Calculated properties

crystal, space group, method, remark, result
orthorhombic InS(101) covered by hexagonal Tl(0001), -, r²SCAN+rVV10, this method failed a lab check: work of separation, work of separation per unit area 0.632 J m⁻²
monoclinic LuNbO₄(110) deposited on trigonal BaMg₂Bi₂(101̄1), -, r²SCAN+rVV10 with HSE06 band edges, -, hole barrier from LuNbO₄ into BaMg₂Bi₂ -4.81 eV; electron barrier from BaMg₂Bi₂ into LuNbO₄ -0.181 eV
rhombohedral Bi₂Te₃(0001) covered by rhombohedral Bi(0001), -, r²SCAN+rVV10, -, closest atomic contact across the interface 3.65 angstrom; interface dipole potential -0.404 eV
film of hexagonal PdTe(101̄0) on cubic ZnSe(110), -, r²SCAN+rVV10 with HSE06 band edges, this method failed a lab check: a barrier's change between two metals on one substrate, Schottky barrier to the conduction band 1.37 eV; Schottky barrier to the valence band 0.971 eV
P4/mmm TiAl(101) on R-3c Ga2O3(0001), -, r²SCAN+rVV10, this method failed a lab check: work of separation, work of separation per unit area 1.91 J m⁻²
cubic TiN(100) covered by cubic ScPt₃(100), -, r²SCAN+rVV10, -, work of separation per unit area 2.39 J m⁻²; closest atomic contact across the interface 2.30 angstrom; contact potential difference Φ(ScPt₃) − Φ(TiN) 2.47 eV
rhombohedral NaYS₂(101̄4) covered by orthorhombic BaNb₂O₆(001), -, r²SCAN+rVV10, -, work of separation per unit area 1.20 J m⁻²; closest atomic contact across the interface 2.29 angstrom; interface dipole potential 0.0453 eV
"cubic MgO(100) covered by cubic CoGa(110), fit 2", -, r²SCAN+rVV10, -, closest atomic contact across the interface 2.51 angstrom; interface dipole potential 1.42 eV
tetragonal MgSb₂O₆(001) covered by cubic Pd(111), -, r²SCAN+rVV10, -, closest atomic contact across the interface 2.05 angstrom; interface dipole potential -0.773 eV
trigonal CaZn₂As₂(101̄1) covered by cubic PaAs(100), -, r²SCAN+rVV10, this method failed a lab check: work of separation, work of separation per unit area 1.26 J m⁻²
La₂Sn₂O₇, P2₁/c, DFT-r2SCAN, -, clamped-ion permittivity ε∞ computed with the r2SCAN functional 3.66
monoclinic LiTa₃O₈(110) deposited on cubic BaSnO₃(110), -, r²SCAN+rVV10 with HSE06 band edges, -, hole barrier from LiTa₃O₈ into BaSnO₃ -0.515 eV; electron barrier from BaSnO₃ into LiTa₃O₈ 1.81 eV
"cubic MgS(100) covered by cubic MgSc₂S₄(100), fit 2", -, r²SCAN+rVV10, -, work of separation per unit area 0.370 J m⁻²; closest atomic contact across the interface 2.53 angstrom; interface dipole potential 1.11 eV
PdSi/Si(100) metal-semiconductor junction, -, r²SCAN with HSE06 band edges, this method failed a lab check: a barrier's change on adding atoms, Schottky barrier to the conduction band 0.624 eV; Schottky barrier to the valence band 0.495 eV
"hexagonal Ti₃Al(101̄0) covered by tetragonal Sn(101), fit 4", -, r²SCAN+rVV10, -, work of separation per unit area 2.78 J m⁻²; closest atomic contact across the interface 2.73 angstrom; contact potential difference Φ(Sn) − Φ(Ti₃Al) 0.502 eV
monolayer BiTeBr stacked on monolayer GeH, -, r²SCAN+rVV10, "unreliable, as it has next to no gap", interlayer binding energy 7.12 meV/Å²; interlayer spacing 2.64 angstrom; interface dipole energy -0.0154 eV